breaking of the Ge-O bond in a cluster model of SiGe, Ge(SiH₃)₃-OH, on reaction with H₃PO₄ in the aqueous phase, direct mechanism with no adduct intermediate, 3 additional explicit waters, etchant concentration 1 mol/L by PBE0-D3(BJ)/SMD//B3LYP-D4 (remark: this method missed its lab check) -> complexation free energy at 25 °C (reactant complex minus separated reactants) 7.6 kJ mol⁻¹, ΔG‡ relative to separated reactants (Ge-O forming, Ge-O breaking, 2 H transfers, 25 °C) 49.4 kJ mol⁻¹, Gibbs free energy change from the separated reactants to the product complex at 25 °C -6.2 kJ mol⁻¹
HF-facilitated reaction of water with Si(SiH₃)(OH)₂-SiH₃ (a silicon cluster model) that breaks the Si–Si bond in aqueous solution, direct mechanism with no adduct intermediate, 3 additional explicit waters, etchant concentration 1 mol/L by LC-ωPBE-D3(BJ)/SMD//B3LYP-D4 (remark: this method missed its lab check) -> complexation free energy at 25 °C (reactant complex minus separated reactants) 19.5 kJ mol⁻¹
aqueous cleavage of the Si-O bond of Si(OH)F2-OH by HF2⁻ with NH4⁺, associative route in 1 M pre-associated etchant with 3 extra explicit solvent waters by LC-ωPBE-D3(BJ)/SMD//B3LYP-D4 (remark: this method missed its lab check) -> complexation free energy at 25 °C (reactant complex minus separated reactants) 11.8 kJ mol⁻¹, first transition-state free energy with respect to infinitely separated reactants (silicon–fluorine bond formation and hydrogen transfer, 25 °C) 33.1 kJ mol⁻¹, G_rel of the 1st intermediate (adduct, T = 25 °C, referenced to separated reactants) -6.6 kJ mol⁻¹, Gibbs energy ΔG of the 2nd intermediate (addition complex) relative to the infinitely separated reactants at 25 °C 8.8 kJ mol⁻¹, free energy of the third transition state (Si-O bond breaking) with respect to the isolated reactants at 25 °C 34.6 kJ mol⁻¹, Gibbs free energy change from the separated reactants to the product complex at 25 °C -16.1 kJ mol⁻¹
cleavage of the Zr–O bond by the oxygen atom of NH₂OH in a Zr(OH)₃-OZr(OH)₃ cluster representing ZrO₂ in water, 3 extra explicit H2O, [etchant] = 1 M, incoming ligand coordinates to the metal first by LC-ωPBE-D3(BJ)/SMD//B3LYP-D4 (remark: this method missed its lab check; includes the metal's uptake of water; the metal may hold too few waters; forms with a further bridge, which can be much lower, were left out) -> complexation free energy at 25 °C (reactant complex minus separated reactants) -52.0 kJ mol⁻¹, ΔG(separated reactants → intermediate) at 25 °C, with the bond still intact and a new ligand other than water on the metal -95.5 kJ mol⁻¹, ΔG of TS2 vs. separated reactants (Zr–O cleavage, 25 °C) -44.8 kJ mol⁻¹, Gibbs free energy change from the separated reactants to the product complex at 25 °C -70.2 kJ mol⁻¹
breaking of Si-C in SiH-CH₂ at a Si₄(CH₂)₆ cage corner, with H on all other corners, by HF₂⁻ in water, as a cluster model of SiC, direct mechanism with no adduct intermediate, 3 additional explicit waters, etchant concentration 1 mol/L by ωB97M-V/SMD//B3LYP-D4 (remark: this method missed its lab check) -> complexation free energy at 25 °C (reactant complex minus separated reactants) 26.4 kJ mol⁻¹, Gibbs energy of the transition state relative to the separated reactants (Si-F forming, Si-C breaking and H transfer, 25 °C) 161.2 kJ mol⁻¹, Gibbs free energy change from the separated reactants to the product complex at 25 °C -52.7 kJ mol⁻¹
aqueous cleavage of the Ge-Ge bond of GeH3-GeH3 (a cluster model of germanium) by water (helped by H3PO4), direct mechanism with no adduct intermediate, 3 additional explicit waters, etchant concentration 1 mol/L by PBE0-D3(BJ)/SMD//B3LYP-D4 (remark: this method missed its lab check) -> complexation free energy at 25 °C (reactant complex minus separated reactants) 21.5 kJ mol⁻¹, Gibbs energy of activation Δ‡G at 25 °C for step 1 (germanium–oxygen bond formation, germanium–germanium bond cleavage and hydrogen transfer) referenced to the separated reactants 171.3 kJ mol⁻¹, ΔG of the intermediate vs. separated reactants (bond broken, new group bound to the center, 25 °C) 165.3 kJ mol⁻¹, free energy of the second transition state (2 hydrogen transfers) with respect to the isolated reactants at 25 °C 164.1 kJ mol⁻¹, Gibbs free energy change from the separated reactants to the product complex at 25 °C 45.9 kJ mol⁻¹
aqueous oxidation of the Ge-Ge bond of GeH3-GeH3 (a cluster model of germanium) by H2O2 with NH3, extra explicit H2O: 3, etchant: 1 M and preassociated, oxidation: single-step by PBE0-D3(BJ)/SMD//B3LYP-D4 (remark: this method missed its lab check) -> complexation free energy at 25 °C (reactant complex minus separated reactants) 24.6 kJ mol⁻¹, transition-state Gibbs free energy relative to separated reactants, formation of 2 Ge-O bonds with Ge-Ge and O-O cleavage at 25 °C 133.5 kJ mol⁻¹, Gibbs free energy change from the separated reactants to the product complex at 25 °C -305.6 kJ mol⁻¹
aqueous cleavage of the Si-N bond of Si(OSiH3)2(NH2)-NHSiH3 (a cluster model of silicon oxynitride) by HO2⁻ (keeping its O-O bond), with 3 extra explicit water molecules and 1 M etchant, via an associative route by PBE0-D3(BJ)/SMD//B3LYP-D4 (remark: this method missed its lab check) -> complexation free energy at 25 °C (reactant complex minus separated reactants) 14.8 kJ mol⁻¹, G_rel of the 1st intermediate (adduct, T = 25 °C, referenced to separated reactants) 6.7 kJ mol⁻¹, Gibbs free energy of the second transition state (H transfer) relative to the separated reactants at 25 °C 24.4 kJ mol⁻¹, Gibbs energy ΔG of the 2nd intermediate (addition complex) relative to the infinitely separated reactants at 25 °C 27.3 kJ mol⁻¹, free energy of the third transition state (Si-N bond breaking) with respect to the isolated reactants at 25 °C 42.8 kJ mol⁻¹, Gibbs free energy change from the separated reactants to the product complex at 25 °C -14.6 kJ mol⁻¹
silicon–oxygen bond rupture by the combined action of HF and H₃PO₄ in water for the Si(OSiH₃)(CH₃)₂–OSiH₃ cluster representing a low-k organosilicate, associative route in 1 M pre-associated etchant with 3 extra explicit solvent waters by r²SCAN-D4/SMD//B3LYP-D4 (remark: this method missed its lab check) -> complexation free energy at 25 °C (reactant complex minus separated reactants) 27.3 kJ mol⁻¹, first transition-state free energy with respect to infinitely separated reactants (silicon–fluorine bond formation and hydrogen transfer, 25 °C) 82.4 kJ mol⁻¹, Gibbs free energy of the intermediate (adduct) relative to the separated reactants at 25 °C 77.2 kJ mol⁻¹, Gibbs free energy change from the separated reactants to the product complex at 25 °C 10.0 kJ mol⁻¹
the aqueous cleavage of the Si-O bond of Si(OH)F2-OH by HF, 3 further explicit waters, etchant at 1 mol/L, associative path by ωB97M-V/C-PCM//B3LYP-D4 (remark: this method missed its lab check) -> complexation free energy at 25 °C (reactant complex minus separated reactants) 24.4 kJ mol⁻¹, Gibbs energy ΔG of the 2nd intermediate (addition complex) relative to the infinitely separated reactants at 25 °C 16.4 kJ mol⁻¹
the aqueous cleavage of the Sc-O bond of Sc(OH)2(H2O)-OSc(OH)2(H2O) (a cluster model of Sc2O3) by acid hydrolysis with H3O⁺, 3 further explicit waters, etchant at 1 mol/L, hydrolysis by r²SCAN-D4/SMD//B3LYP-D4 (remark: this method missed its lab check; includes the metal's uptake of water; the metal may hold too few waters; forms with a further bridge, which can be much lower, were left out) -> complexation free energy at 25 °C (reactant complex minus separated reactants) -120.3 kJ mol⁻¹, ΔG(separated reactants → TS) at 25 °C for Sc–O rupture -77.6 kJ mol⁻¹, Gibbs free energy change from the separated reactants to the product complex at 25 °C -90.2 kJ mol⁻¹
aqueous cleavage of the Ge-Ge bond of Ge(OH)-Ge at a corner of a ten-atom cage cut from germanium and capped with H, as on a (111) face (a cluster model of germanium) by HF, with 3 extra explicit water molecules and 1 M etchant, via an associative route by ωB97M-V/C-PCM//B3LYP-D4 (remark: this method missed its lab check) -> complexation free energy at 25 °C (reactant complex minus separated reactants) 23.5 kJ mol⁻¹, free energy of the Ge–F bond-forming transition state TS1 relative to the isolated reactants at 25 °C 125.3 kJ mol⁻¹, G_rel of the 1st intermediate (adduct, T = 25 °C, referenced to separated reactants) 96.7 kJ mol⁻¹, ΔG(IM2) relative to isolated reactants (bond cleaved, new group on central atom, T = 25 °C) 136.4 kJ mol⁻¹, free energy of the H-transfer transition state TS3 relative to the isolated reactants at 25 °C 136.3 kJ mol⁻¹, Gibbs free energy change from the separated reactants to the product complex at 25 °C 28.2 kJ mol⁻¹